{"formula": "extra Na atom at an interstitial site near the SiO₂/Si₃N₄ interface", "case": "4.8 Å into the amorphous Si3N4 from interface 2, bonded to 1 H + 3 N at charge +1, Fermi level at the VBM of amorphous Si3N4, against bcc Na", "xc": "HISS", "remark": "one site in one model; a hybrid's energy for a metal is a doubtful reference; not checked against measurements", "ΔHf (q = +1) [eV]": -4.20}
{"formula": "N on O's site near the interface of amorphous Al2O3 on amorphous InGaZnO4", "case": "2.6 Å into the amorphous Al2O3 from interface 2, at a site bonded to 2 Al, Fermi level at the VBM of amorphous InGaZnO4, against N2 molecules and O2 molecules", "xc": "DFT-HSE06", "remark": "one site in one model; includes a wider rearrangement of the stack; an unsure charge correction; its depth differs with its charge; not checked against measurements", "ΔHf (q = +5) [eV]": -2.50}
{"formula": "O vacancy near the interface of a Hf₀.₅Zr₀.₅O₂ and SiO₂ bilayer on Si(001), Hf₀.₅Zr₀.₅O₂ outermost", "case": "1.1 Å into the amorphous Hf0.5Zr0.5O2 from interface 2, the first interface of SiO2 with Hf0.5Zr0.5O2, at a site bonded to 1 Hf + 2 Zr, Fermi level at the VBM of Si, against O2 molecules", "xc": "DFT-HSE06", "remark": "one site in one model; not checked against measurements", "ΔHf (q = +1) [eV]": 5.62, "ΔHf (q = 0) [eV]": 6.56}
{"formula": "Ru(cyclo[CCHCHCHCH]) adsorbed on Ru/Si-terminated CsCl-type RuSi(110) precovered with 14.4 Si per nm²", "case": "0.97 nm² of surface per periodic cell", "xc": "optB88-vdW//rev-vdW-DF2", "remark": "the same calculation in rev-vdW-DF2 missed its lab check on clean surfaces; the surface itself rearranges; the layer rearranges into a higher form than its reference, and a lower one may exist; an adsorbed state may be short-lived", "formation energy referenced to solid Ru and gas-phase CH₄ and H₂ [eV]": 5.27, "adsorption energy penalty vs. the clean surface (positive = weaker binding) [eV]": -1.03}
{"formula": "V_O near the orthorhombic Hf₀.₅Zr₀.₅O₂(100)/amorphous Al₂O₃ interface", "case": "3.9 Å into the amorphous Al2O3 from interface 2, at a site bonded to 3 Al, Fermi level at the VBM of orthorhombic Hf0.5Zr0.5O2, against O2 molecules", "xc": "DFT-r2SCAN", "remark": "one site in one model; not checked against measurements", "ΔHf (q = +1) [eV]": 3.96}
{"formula": "atomic Ta adsorbed on Si-terminated TaSi2(10-12) precovered with 15.7 Si per nm²", "case": "1.53 nm² cell", "xc": "rev-vdW-DF2", "remark": "this method missed its lab check on clean surfaces; the surface itself rearranges; the layer rearranges into a lower form than its reference; an adsorbed state may be short-lived; the layer is metastable", "E_f vs. bulk Ta [eV]": -0.02, "adsorption energy penalty vs. the clean surface (positive = weaker binding) [eV]": -0.94}
{"formula": "Hf(MeCp) adsorbed on Hf/N-terminated HfN(100)", "xc": "rev-vdW-DF2", "remark": "this method missed its lab check", "formation energy referenced to solid Hf and gas-phase CH₄ and H₂ [eV]": 5.67}
{"formula": "single Ge vacancy in the near-interface region of HfO₂ on (001)-oriented Ge", "case": "4.7 Å inside the Ge at interface 1, the upper (001) face against HfO₂, a site bonded to 4 Ge, Fermi level at Ge VBM, with Ge as reservoir", "xc": "DFT-r2SCAN", "remark": "one site in one model; not converged with the cell's size; not checked against measurements", "ΔHf (q = -1) [eV]": 2.64, "ΔHf (q = -2) [eV]": 2.66, "ΔHf (q = -4) [eV]": 4.08}